Simulation summary

We ran r2SCAN on HSE06 geometries on the point defect Os(Ti) in tetragonal strontium titanate (I4/mcm) (charge +1, spin 3/2, about C1 symmetry, nucleus: Os with 6 O at 1.93 to 1.96 Å, part of the defect and with the most spin) (remark: transition-metal guests' couplings missed their lab check; some of the distortion may be the host's own; the orbital term is left out, and may be large; the isotropic part lacks core polarization; in a test radical the isotropic part was over 25% off the all-electron value) and found that its ¹⁸⁹Os hyperfine anisotropy (A∥ − A_iso)/2 is 0.13 MHz.